## Rh(111)/Ir(111) interface between fcc Rh and fcc Ir, listed from the bottom up, strained by up to 0.6%, close-packed rows parallel
r²SCAN results
remark: an idealized interface
Bader charge transfer per unit area, bottom Rh (positive when this Rh donates electrons): 0.5 e/nm²
Bader charge per area on the upper Ir (positive = electron loss): -0.5 e/nm²

## interface of fcc Rh and C11b MoSi2 with Rh(111) ∥ MoSi2(110), listed from the bottom up, matched at 3:1 surface cells, strained by up to 1.6%, close-packed rows parallel
r²SCAN results
remark: an idealized interface
Bader charge transfer per unit area, bottom Rh (positive when this Rh donates electrons): -5.3 e/nm²
net Bader charge per area of the upper MoSi2: 5.3 e/nm²

## fcc Rh(111) – a-Ta3SiN2 – fcc Rh(111) junction, a-Ta3SiN2 melt-quenched and about 10 Å thick, the lowest in energy of 3 small samples, listed from the bottom up, close-packed rows parallel, the two leads aligned
r²SCAN results
remark: a learned potential made the glass
Bader charge transfer per unit area, bottom Rh (positive when this Rh donates electrons): -6.7 e/nm²
Q_Bader/A of the Ta3SiN2: 13.0 e/nm²
Bader charge per area on the upper Rh (positive = electron loss): -6.3 e/nm²